compound	symmetry	system	theory	remark	formation energy [eV]
TaNbSi2C4	#156	neutral Ta self-interstitial, 32-atom cell, from the pure elements	PBE	doubtful: it includes the strain energy of another functional's geometry	2.17
GeSi2N4	#11	neutral Si vacancy (site 2 of 2), 28-atom cell, from the pure elements	PBE	-	11.18
Ti2CSn MAX phase	-	neutral Ti self-interstitial, 32-atom cell, from the pure elements	PBE	-	5.74
ordered Ga0.5Al0.5P	#6	neutral Al-on-P antisite (site 4 of 6), 24-atom cell, from the pure elements	RPBE	doubtful: it includes the strain energy of another functional's geometry	3.90
Mo4Se7Te	Pm	neutral Mo vacancy (site 2 of 4), 24-atom cell, from the pure elements	r2SCAN+rVV10	doubtful: it includes the strain energy of another functional's geometry	4.85
GaB2AsSb2	#8	neutral B-on-Ga antisite, 30-atom cell, from the pure elements	PBE	doubtful: it includes the strain energy of another functional's geometry	0.87
Cd4Zn2S3Se3	#156	neutral Se vacancy (next to 4 Cd), 36-atom cell, from the pure elements	PBE	doubtful: it includes the strain energy of another functional's geometry	1.51
MgZnO2	R-3m	neutral Mg-on-Zn antisite, under -1.5% of biaxial strain in the (0001) plane ({111} on the underlying cubic axes), 28-atom cell, from the pure elements	AM05	-	-2.88
yttrium scandium indium nitride Y3Sc4InN8	#47	neutral Y vacancy (site 2 of 3), 32-atom cell, from the pure elements	PBEsol	-	9.30
Ta2NbN3	P-6	neutral Nb-on-Ta antisite (3-fold site), 36-atom cell, from the pure elements	PET-OMat-S (machine-learned potential)	-	0.14
indium gallium aluminum oxide In2GaAlO6	#146	neutral In-on-Al antisite, 40-atom cell, from the pure elements	PBEsol	doubtful	4.27
Pb4C3Ge	#115	neutral C vacancy (site 1 of 2), 32-atom cell, from the pure elements	PBE	doubtful: it includes the strain energy of another functional's geometry	-3.30
monoclinic lanthanum orthotantalate	#14	neutral Cu in an interstitial position, 24-atom cell, from the pure elements	PBE	-	3.50
hafnium tin oxide HfSnO4	#11	neutral O vacancy (next to 1 Hf and 3 Sn), 24-atom cell, from the pure elements	optB88-vdW	doubtful: it includes the strain energy of another functional's geometry	4.05
Ti5SiN8	#82	neutral Li in an interstitial position, 28-atom cell, from the pure elements	SevenNet-l3i5 (machine-learned potential)	-	0.09
Zr2Ge2SeS	P4mm	neutral Ge-on-Zr antisite (next to 4 Ge, 4 S and 1 Se), 24-atom cell, from the pure elements	LDA	-	4.00
potassium lanthanum titanium oxide KLaTi2O6	#123	neutral K vacancy, 40-atom cell, from the pure elements	vdW-DF2	doubtful: it includes the strain energy of another functional's geometry	4.09
Rb2MoAgCl6	Fm-3m	neutral Rb vacancy, 30-atom cell, from the pure elements	PBEsol	doubtful	3.31
β-copper(I) gallium oxide	-	neutral O vacancy (site 2 of 2), 32-atom cell, from the pure elements	MACE-MPA-0 (machine-learned potential)	-	3.24
GeSi3C3Sn	#156	neutral Cu in an interstitial position, 32-atom cell, from the pure elements	SevenNet-l3i5 (machine-learned potential)	-	0.43
tantalum molybdenum selenide TaMoSe4	#8	neutral Se vacancy (site 2 of 4), 36-atom cell, from the pure elements	r²SCAN	doubtful: it includes the strain energy of another functional's geometry	2.75
gallium aluminum nitride Ga5AlN6	#8	neutral Ga vacancy (site 2 of 5), 36-atom cell, from the pure elements	PBEsol	-	7.59
delta-titanium mononitride	-	neutral Ti vacancy, 32-atom cell, N-rich	PBE	-	-0.07
ZrTa2C3	Pmmn	neutral C interstitial, 24-atom cell, from the pure elements	PBE	-	4.27
PbSnSTe	#160	neutral Te vacancy, 28-atom cell, from the pure elements	PBEsol	doubtful	1.47
In2GaSbAs2	#156	neutral Ga-on-In antisite (site 1 of 4), 48-atom cell, from the pure elements	r²SCAN	doubtful: it includes the strain energy of another functional's geometry	0.22
In4AlP3Sb2	#8	neutral Al-on-In antisite (site 2 of 4), 30-atom cell, from the pure elements	SevenNet-l3i5+D3(BJ) (machine-learned potential)	-	-0.50
GaAl2N3	P3m1	neutral N vacancy (site 1 of 6), 48-atom cell, from the pure elements	MACE-MPA-0+D3(BJ) (machine-learned potential)	-	3.97
InGa3As2Sb2	#156	neutral As vacancy (next to 4 Ga), under +1.6% of biaxial strain in the (0001) plane, 32-atom cell, from the pure elements	PW91	doubtful: it includes the strain energy of another functional's geometry	2.36
antiperovskite Y3InC	-	neutral Y-on-In antisite, 35-atom cell, from the pure elements	r²SCAN	-	3.98
TiWCu intermetallic	#156	neutral W-on-Ti antisite, 27-atom cell, from the pure elements	PBEsol	doubtful: it includes the strain energy of another functional's geometry	-0.02
NbMoSe4	P-6m2	neutral Se vacancy (next to 3 Nb), 24-atom cell, from the pure elements	PBE+rVV10L	doubtful: it includes the strain energy of another functional's geometry	2.29